amorphous InGaZnO4, O atom (bonded to 2 In, 1 Ga and 1 Zn; 2.47 Å from the defect) at an O vacancy holding one H (charge -1; as H on metal; the missing O was bonded to 2 In and 1 Ga; nearest metals Ga at 2.1 Å, Ga at 2.3 Å, In at 2.6 Å, In at 2.8 Å and In at 3.5 Å)
functional: HSE06 on r²SCAN geometries
remark: such values missed their lab check; a learned potential made the glass; it may ionize in a larger cell; metals trap two of the electrons, and in HSE06 such forms are almost never as stable as charge +1
NQCC C_Q for ¹⁷O: 2.94 MHz